Calculations on pyrite-type osmium(IV) sulfide in No. 205 with r2SCAN yield a calculated E_g (direct) of 0.43 eV. Calculations on BaAg2SnS4 in I222 with revPBE yield a calculated E_g (direct) of 1.20 eV. With G₀W₀@r2SCAN+U, we obtain for hexagonal barium manganese trioxide (BaMnO3) in No. 186 (r2SCAN+U relaxed structure) a calculated E_g (direct) of 4.21 eV. Calculations on orthorhombic indium monoiodide (InI) in No. 63 (geometry: r2SCAN-rVV10) with DD-RSH-CAM with spin-orbit coupling yield a calculated E_g (direct) of 1.59 eV.